When Ca2YO3 (calcium yttrium oxide) (space group #12) is calculated with PBEsol, the density of states N(E) averaged over approximately E_F ± 0.4 eV is 0.183 states/eV per atom.
We ran HSE06 on BiSbAs2 (space group #6) and found that its density of states N(E) averaged over approximately E_F ± 0.4 eV is 0.087 states/eV per atom.
We ran r²SCAN+D3(BJ)-ATM+SOC on intermetallic La2AgCu (space group #31) and found that its density of states N(E) averaged over approximately E_F ± 0.4 eV is 0.861 states/eV per atom.
When intermetallic Ti6ZnBi (space group #187) is calculated with HISS, the density of states N(E) averaged over approximately E_F ± 0.4 eV is 0.653 states/eV per atom.
When a neutral La-on-Pd antisite in LaScPd2 (space group P4/mmm) (32-atom cell) is calculated with optPBE-vdW, the density of states N(E) averaged over approximately E_F ± 0.4 eV is 0.908 states/eV per atom.
When Ge substituting for Si in LaZnSi (space group P63/mmc) (1 in 12) is calculated with PBEsol, the density of states N(E) averaged over approximately E_F ± 0.4 eV is 0.638 states/eV per atom.
We ran HSE06 on a Ga dopant on a Zn site in intermetallic RuRhZnSn (space group #216) (on 1 of 8 sublattice sites) and found that its density of states N(E) averaged over approximately E_F ± 0.4 eV is 0.218 states/eV per atom.
We ran r²SCAN+rVV10+SOC on intermetallic Ca5Pd2 (space group #2) and found that its density of states N(E) averaged over approximately E_F ± 0.4 eV is 0.571 states/eV per atom.
We ran SCAN on a Hg dopant on a Ga site in intermetallic AgGaAl5 (space group #123) (on 1 of 4 sublattice sites) and found that its density of states N(E) averaged over approximately E_F ± 0.4 eV is 0.376 states/eV per atom.
When intermetallic NbAg2 (space group #191) is calculated with HSE06, the density of states N(E) averaged over approximately E_F ± 0.4 eV is 0.262 states/eV per atom.
When Tl6Cd2BiSb (thallium cadmium bismuth antimonide) (space group #6) is calculated with LDA, the density of states N(E) averaged over approximately E_F ± 0.4 eV is 0.474 states/eV per atom.
When a neutral Ni vacancy (site 1 of 2) in MoPtNi2 (space group Pnma) (32-atom cell) is calculated with HSE06, the density of states N(E) averaged over approximately E_F ± 0.4 eV is 0.532 states/eV per atom.
We ran r²SCAN-L on ordered CaNi2Al1.5Ga0.5 (space group #21) and found that its density of states N(E) averaged over approximately E_F ± 0.4 eV is 0.573 states/eV per atom.
When a Zr dopant on a vanadium site in VTaSi2As2 (space group #99) (on 1 of 4 sublattice sites) is calculated with r²SCAN, the density of states N(E) averaged over approximately E_F ± 0.4 eV is 0.257 states/eV per atom.
When a neutral Ni-on-Sn antisite in intermetallic Ni7Sn (space group #225) (supercell of 32 atoms) is calculated with OFR2, the density of states N(E) averaged over approximately E_F ± 0.4 eV is 1.292 states/eV per atom, the spin polarization near E_F is -56.04 %, the total spin moment m_s of the cell is 14.5 μB and the maximum local spin moment is 0.693 μB.
When intermetallic SrMgIn2Al (space group #119) is calculated with HSE06, the density of states N(E) averaged over approximately E_F ± 0.4 eV is 0.220 states/eV per atom.
We ran HISS on Au substituting for Ag in LaPd4Ag2 (space group I4/mmm) (1 in 8) and found that its density of states N(E) averaged over approximately E_F ± 0.4 eV is 0.277 states/eV per atom.
When intermetallic Ba5InAl5 (space group #187) is calculated with rev-vdW-DF2, the density of states N(E) averaged over approximately E_F ± 0.4 eV is 0.641 states/eV per atom.
We ran r²SCAN on a Co dopant on a Ni site (5-fold site) in intermetallic SrNi2Ga2 (space group #67) (on 1 of 12 sublattice sites) and found that its density of states N(E) averaged over approximately E_F ± 0.4 eV is 0.606 states/eV per atom.
We ran PBEsol on Cl substituting for Te (next to 2 Mn and 1 Ti) in a sheet of Ti2MnTe6 (1 in 18) and found that its density of states N(E) averaged over approximately E_F ± 0.4 eV is 0.582 states/eV per atom, its spin polarization near E_F is -10.27 %, its total spin moment m_s of the cell is 7.721 μB and its maximum local spin moment is 2.871 μB.
When a Pb dopant on a La site in La2CuO4 (lanthanum copper oxide) (space group #64) (on 1 of 8 sublattice sites) is calculated with r²SCAN+SOC (remark: doubtful: the average over energy may be far from the value at the Fermi level itself, and can even change the other way), the density of states N(E) averaged over approximately E_F ± 0.4 eV is 0.150 states/eV per atom.
We ran r²SCAN on a B dopant on a C site in Sn2Ge3C (space group #156) (on 1 of 4 sublattice sites) and found that its density of states N(E) averaged over approximately E_F ± 0.4 eV is 0.115 states/eV per atom.
We ran rMS-RPBEl on intermetallic Mg6AuBi2 (space group #189) and found that its density of states N(E) averaged over approximately E_F ± 0.4 eV is 0.266 states/eV per atom.
When an O dopant on a C site in Si3C (space group #187) (on 1 of 8 sublattice sites) is calculated with PBEsol, the density of states N(E) averaged over approximately E_F ± 0.4 eV is 0.147 states/eV per atom.
When an Au dopant on a Pd site in CaPd4Ge2 (calcium palladium germanide) (space group #136) (on 1 of 16 sublattice sites) is calculated with r²SCAN+rVV10, the density of states N(E) averaged over approximately E_F ± 0.4 eV is 0.437 states/eV per atom.
We ran SCAN on a neutral Ru-on-Pt antisite in Ru3Pt2 (space group I4/mmm) (25-atom cell) and found that its density of states N(E) averaged over approximately E_F ± 0.4 eV is 0.952 states/eV per atom.
We ran HSE06 on a Sb dopant on an As site (next to 1 As and 3 Re) in Re3As7 (rhenium arsenide) (space group #229) (on 1 of 28 sublattice sites) and found that its density of states N(E) averaged over approximately E_F ± 0.4 eV is 0.369 states/eV per atom.
We ran rVV10 on Sb3Se4 (space group #166) and found that its density of states N(E) averaged over approximately E_F ± 0.4 eV is 0.405 states/eV per atom.
We ran PBEsol on Hg substituting for Ag in Mg4PdAg2 (space group R-3m) (1 in 8) and found that its density of states N(E) averaged over approximately E_F ± 0.4 eV is 0.319 states/eV per atom.
We ran HSE03 on Gd substituting for La (18-fold site) in LaCo4B (space group P6/mmm) (1 in 6) and found that its density of states N(E) averaged over approximately E_F ± 0.4 eV is 0.436 states/eV per atom, its spin polarization near E_F is -24.04 %, its total spin moment m_s of the cell is 36.74 μB and its maximum local spin moment is 6.740 μB.
When ordered Ba0.5Sr0.5AuAs0.5P0.5 (space group #20) is calculated with optPBE-vdW, the density of states N(E) averaged over approximately E_F ± 0.4 eV is 0.260 states/eV per atom.
We ran rev-vdW-DF2 on Ti2Rh5Si (titanium rhodium silicide) (space group #55) and found that its density of states N(E) averaged over approximately E_F ± 0.4 eV is 0.411 states/eV per atom.